Simulation summary

Compound  Symmetry  Theory  ΔE_mix vs. F-43m LiVOsSn and F-43m LiVOsPb [meV per atom]
Li4V4Os4SnPb3  P-43m  PBEsol  -0.039